Simulation summary

A Zn atom (bonded to 5 O at 2.01 to 2.18 Å) in InGaZnO4 in a low-density amorphous state at 5.24 g/cm³ (defect-free, quenched sample 6) was studied in r2SCAN with semicore states (remark: such values missed their lab check; a learned potential made the glass), where its ⁶⁷Zn C_Q equals 18.4 MHz.